dried a-SiO2 with strained, exposed Si atoms and 1.4 free OH groups per nm², C atom (bonded to 3 H and C) of intact adsorbed SiMe3(OEt), surface coverage 0.69 nm⁻² / HSE06 ΔSCF on r²SCAN+rVV10 geometries (remark: its lab check passed, but had no case like this; one small patch, and a learned potential made the glass; the surface is metastable, as it has a lower form) / carbon 1s ionisation energy referred to the adsorbate-free surface's vacuum level after calibration against a single measured line: 291.07 eV